With PET-MAD-S 1.6 (machine-learned potential), we obtain for MgLiC<sub>12</sub> [P6/mmm] a G<sub>H</sub> of 92.75 GPa, an E<sub>VRH</sub> of 228.3 GPa, a second-order elastic constant C<sub>11</sub> of 692.4 GPa, a second-order elastic constant C<sub>12</sub> of 133.7 GPa, a second-order elastic constant C<sub>13</sub> of -9.63 GPa and a second-order elastic constant C<sub>33</sub> of 120.8 GPa.